Calculated properties

compound, symmetry, functional, hole effective mass at 3 degrees from the crystallographic c direction [m_0], mh* along b [m_0], mh at 3° to the (100) plane normal [m_0]
Na3Li2IO6, C2/m, r²SCAN, 3.2, 15, 36